Computed values

substrate-free ZrO₂ film 7 cation layers thick, cut parallel to the (011) plane of the non-polar Pbcn crystal, clean slab, indexed to a 5.0 × 5.6 × 5.2 Å bulk cell; LDA on r²SCAN+rVV10 geometries (remark: not checked against measurements; the Pbcn crystal isn't quite a minimum; it may have no barrier to the lower form; only metastable); surface energy per unit area (mean of both faces) 1.7 J/m2